DFT results

[r2SCAN+U shifted to the HSE06 gap] K2FeMo2O8·2H2O (#2): direct absorption onset at α = 1 μm⁻¹ = 3.06 eV, calculated absorption onset relative to the band gap = 0.04 eV, direct absorption onset at α = 10 μm⁻¹ = 4.54 eV, α at 589 nm (direct transitions only) = 0.00 per μm, ideal solar cell efficiency for a 0.5 μm thick absorber with direct absorption only = 2.7 %
[r2SCAN+rVV10] Cs2TaBr5Cl (#107): effective mass of electrons in the (001) plane = 2.4 m₀, electron effective mass along c = 1.3 m₀
[r2SCAN] Ca3Cu7Zn2 (#166): bulk modulus B0 = 80 GPa
[r2SCAN+rVV10] Fr5AgSb2 (R-3m): ΔE(VB1–VB2) = 0.28 eV
[r2SCAN] Ti4RhN2 (#63): elastic stiffness constant C44 = 100 GPa, elastic stiffness constant C55 = 133 GPa, elastic stiffness constant C66 = 147 GPa
[r2SCAN+rVV10] AsPO4 (P21/m): in-plane electron mass = 2.4 m₀, electron effective mass mn* (density of states) = 2.2 m₀, electron effective density of states (Nc) at 300 K = 8.1e+19 cm^-3, energy separation between the two lowest conduction bands = 0.29 eV, mh* = 1.1 m₀, in-plane hole effective mass = 0.92 m₀
[r2SCAN] Sr2NpO5 (#15): formation energy = -3.29 eV per atom
[r2SCAN] Li3Ce3NpS8 (#166): effective mass of electrons in the (001) plane = 4.4 m₀, electron effective mass along c = 31 m₀
[r2SCAN] MgIn5 (#12): imaginary part of the interband dielectric function at 3 eV = 4.0, imaginary part of the interband dielectric function at 5 eV = 0.83
[r2SCAN] KHgZnF6 (P-31c): abs(m_spin) on Hg (SOC) = 0.25 μB, net spin moment with SOC = 0.98 μB per formula unit
[r2SCAN] LaCeO2S (P3m1): energy above the convex hull = 1 meV per atom, crystal binding energy relative to isolated atoms = 6.73 eV per atom, ρ = 5.86 g/cm3
[r2SCAN+rVV10] MgHg2Se3 (#44): ΔE(VB1–VB2) = 0.00 eV
[r2SCAN+rVV10] C13H14BrCuN3O6 (#2): magnitude of the Br quadrupole coupling constant = 555 MHz, highest nuclear quadrupole resonance frequency of bromine = 278 MHz
[r2SCAN+rVV10] MgZnSe2 (Cm): hydrostatic pressure coefficient of the energy gap = 72.6 meV/GPa, calculated volumetric deformation potential of the energy gap = -4.25 eV, calculated dE_g^dir/d ln V = -4.25 eV, bulk modulus under hydrostatic loading = 58.6 GPa
[r2SCAN] Mg3PdBi (#11): average partial charge on magnesium by Bader partitioning = 1.47 e, average partial charge on palladium by Bader partitioning = -2.70 e, average partial charge on bismuth by Bader partitioning = -1.72 e
[r2SCAN] FePd6Pt (#123): volume = 14.7 Å^3/atom